BaSn2Te3 in P-3m1 | DFT-r2SCAN | calculated E_gap: 0.8 eV
ordered PbSnS1.5Te0.5 in Pmm2 | BEEF-vdW | volume: 30 Å^3/atom
RhNi6AgAl8 in Cmmm | optB88-vdW (remark: doubtful: it includes the strain energy of another functional's geometry) | formation energy: -0.6 eV per atom
Au2AgIn in I4/mmm | SevenNet-l3i5 (machine-learned potential) | wavenumber of the lowest-lying optical phonon at the Brillouin zone centre (negative if imaginary): 53.43 cm^-1
NaLi2AcP2 in P-3m1 | PET-OMat-S (machine-learned potential) | bulk elastic modulus: 49 GPa
BiSbOS2 in P4/nmm | DFT (LDA) | volume: 20 Å^3/atom
Sc5Co4Sn in P4/mmm | DFT-r2SCAN (remark: doubtful: it relaxed to a cell whose proportions differ from the given one's by over 8%; without LO-TO splitting) | ω_max(Γ): 302 cm^-1
ScFe5 in P6/mmm | PBEsol+DMFT | highest long-lived on-site d-electron moment in the paramagnetic (PM) phase: 1.584 μ_B | largest equal-time local magnetic moment of any d shell: 2.261 μ_B | mass enhancement m*/m: 3.632
Y2CoNi4Si3 in P-4m2, +1% uniaxial strain along [100] | DFT-PBEsol | magnetic moment: 0.2 μB/atom
NbWCN in Pm | DFT-r2SCAN | shortest center-to-vertex distance in the W coordination polyhedron: 1.943 Å | d_max from W to its first coordination shell: 2.103 Å
V2ZrCo3 in P4/mmm | DFT-PBEsol | formation energy: -0.2 eV per atom
ScCo2Sn in Pm-3m | MACE-MPA-0 (machine-learned potential) | G_VRH: 62.35 GPa | polycrystalline Young's modulus (Hill): 160.8 GPa | highest Gamma-point phonon wavenumber of the calculated cell: 236.2 cm^-1 | energy difference ΔE with respect to the Fm-3m ordered configuration: 151.1 meV atom⁻¹ | Poisson's ratio (Voigt–Reuss–Hill average): 0.290 | polycrystalline longitudinal sound velocity: 5.198 km s⁻¹